Simulation summary

formula & space group & functional & result \\
\hline
Y3InN & Pm-3m & linear response in r2SCAN & electron-phonon coupling λ 0.21 \\
RaCa3Ti4O12 & P4/mmm & r2SCANh & calculated band gap 3.04 eV \\